DFT results

formula  space group  theory  remark  result
orthorhombic NiPd(NH3)4(C2O4)2·4H2O  I222, #23  HSE  -  computed direct gap Eg^dir 4.99 eV
LiCu2MnCl6  C2/c  r2SCAN+U  -  size of the Cu NMR quadrupolar coupling CQ 50.0 MHz; highest NQR transition frequency for Cu 26.1 MHz; manganese electric field gradient (Vzz) 0.32 ×10²¹ V/m²; asymmetry parameter η of the Mn EFG tensor 0.15; size of the Mn NMR quadrupolar coupling CQ 2.58 MHz; highest NQR transition frequency for Mn 0.771 MHz
Ca3PbBr8  P63mc  r2SCAN+rVV10  -  Pb 6s electron count per atom (filled states) 2.0; occupied Pb 6s band centre relative to the VBM -6.16 eV; Pb 6p electron count per atom (filled states) 1.4; Br 4p electron count per atom (filled states) 5.6; occupied Br 4p band centre relative to the VBM -1.51 eV
Ba2RhPd3In4  P-4m2  r²SCAN  -  5d-projected local density of states at the Fermi level per eV per barium atom 0.63; 4d-projected local density of states at the Fermi level per eV per rhodium atom 0.94; 4d-projected local density of states at the Fermi level per eV per palladium atom 0.26; 5s-projected local density of states at the Fermi level per eV per indium atom 0.073; 5p-projected local density of states at the Fermi level per eV per indium atom 0.72
Sr2Ga2Al  C2/m  r²SCAN  metallic, and in good metals electrons carry most of the heat  ratio of bulk to shear moduli (K/G) 1.43; longitudinal wave velocity 4.33 km/s; shear wave velocity 2.61 km/s; mean acoustic wave velocity 2.88 km/s; θ_Debye 281 K; minimum lattice thermal conductivity 0.57 W m-1 K-1
monoclinic PdSO3  P2_1/m, #11  r2SCAN+rVV10  -  m*_DOS,h 2.7 m0; hole effective density of states (Nv) at 300 K 1.1e+20 cm^-3; splitting of the top two valence bands 0.00 eV
monoclinic Sc2NiGe2  C2/m, #12  r²SCAN  -  resistivity × MFP, worst axis 27.5 ×10⁻¹⁶ Ω m²; transport spin polarisation 18 %
monoclinic CuMgMn3O8  C2/m, #12  r2SCAN+U shifted to the HSE06 gap  -  direct absorption onset at α = 1 μm⁻¹ 3.41 eV; computed absorption edge offset above Eg 0.35 eV; direct absorption onset at α = 10 μm⁻¹ 4.55 eV; direct absorption coefficient at 589 nm 0.00 per μm; maximum theoretical PV efficiency for a 0.5-micrometer-thick absorber (direct absorption only) 1.4 %